Simulation summary

Cr2PdPt9 (P4/mmm, tetragonal)
functional: r2SCAN
Cr 3d orbital occupancy per atom: 4.8
Cr 3d-band center vs. EF (occupied states): -2.24 eV
Pd 4d orbital occupancy per atom: 9.3
Pd 4d-band center vs. EF (occupied states): -2.82 eV
Pt 5d orbital occupancy per atom: 8.9
Pt 5d-band center vs. EF (occupied states): -3.56 eV

Tl3Mn2SnCl9 (P-3m1)
functional: r2SCAN+U+rVV10
hole effective mass in the ab plane: 1.3 m₀
hole effective mass along the c axis: 5.9 m₀

Sc2Fe9Al8 (R-3m, rhombohedral)
functional: r2SCAN
total magnetic moment per atom: 0.88 μ_B/atom

Y6Se5S (C2/m, monoclinic)
functional: r2SCAN
volume: 23.6 A^3/atom